DFT results

rhombohedral Sc$_4$RhCo$_2$Cd [R$\bar{3}$m] by HSE06 → magnetization M 0.27 μB/atom
tetragonal AgCu$_2$AlTe$_4$ [I$\bar{4}$2m] by MACE-MPA-0 (machine-learned potential) → lowest optical-branch frequency at the BZ center (negative for an imaginary mode) 46.27 1/cm
tetragonal YMnCuP$_2$ [I$\bar{4}$m2] by PBEsol+SOC (remark: not the ground state) → magnetization M 0.34 μB/atom
trigonal NaHg$_2$LaP$_2$ [P$\bar{3}$m1] by BLYP → density of states within about 0.2 eV of the Fermi energy 0.304 states/eV per atom